With ωB97M-V/C-PCM//B3LYP-D4, we obtain for aqueous Si–N bond breaking in SiF3–N(SiH3)2 (model cluster for silicon nitride) by HOAc (3 additional explicit H₂O, etchant at 1 mol L⁻¹, associative reaction path) (remark: this method missed its lab check; no saddle was found, so a constrained structure stands in for it) a free energy of the Si–O bond-forming transition state TS1 relative to the isolated reactants at 25 °C of 40.1 kJ mol⁻¹. Calculations on H3O⁺-mediated hydrolytic cleavage of the Si–Si bond in the silicon model cluster Si(SiH3)2F-SiH3 in aqueous acid (3 additional explicit H₂O, etchant at 1 mol L⁻¹, associative reaction path) with ωB97M-V/C-PCM//B3LYP-D4 (remark: this method missed its lab check; no saddle was found, so a constrained structure stands in for it; probably too high, as the hydronium must stay beside the bond) yield a free energy of the Si–O bond-forming transition state TS1 relative to the isolated reactants at 25 °C of 123.6 kJ mol⁻¹. With PBE0-D3(BJ)/SMD//B3LYP-D4, we obtain for the aqueous cleavage of the In-O bond of In(OH)2(H2O)-OGa(OH)2(H2O) (a cluster model of an oxide of In, Ga, Zn or Sn, such as IGZO or ITO) by F⁻ (3 further explicit waters, etchant at 1 mol/L, a path on which the metal first binds the new group) (remark: this method missed its lab check; includes the metal's uptake of water; the metal may hold too few waters; forms with a further bridge, which can be much lower, were left out) a free energy of the In–F bond-forming transition state TS1 relative to the isolated reactants at 25 °C of -1.8 kJ mol⁻¹ and a relative free energy of the product complex (PC) at 25 °C, with the sum of the isolated reactants set to zero of -18.2 kJ mol⁻¹. Calculations on the splitting of the Ge-Ge bond by aqueous F⁻ in the GeH2(GeH3)-GeH3 cluster representing germanium (1 extra explicit H2O, 1 M etchant, direct path, no adduct) with ωB97M-V/C-PCM//B3LYP-D4 (remark: this method missed its lab check; no saddle was found, so a constrained structure stands in for it; in ωB97M-V/SMD it lies below a neighboring minimum, so is no barrier from that side; with so few waters the separated reactants lie too high, so the etchant seems too reactive) yield a TS1 Gibbs energy minus the sum of the isolated reactant Gibbs energies (Ge-F formation, Ge-Ge scission, T = 25 °C) of 94.4 kJ mol⁻¹.